Calculated properties

| crystal | space group | functional | G₀W₀ onset energy for fast impact ionization by hot electrons [eV] | G0W0 electron lifetime at 15 eV above the CBM [fs] | computed G0W0 band gap used for the impact ionization rates [eV] |
|---|---|---|---|---|---|
| trigonal Ga$_{4}$Al$_{2}$O$_{9}$ | P$\bar{3}$c1 | G0W0 from r2SCAN | 14.3 | 7.08 | 6.43 |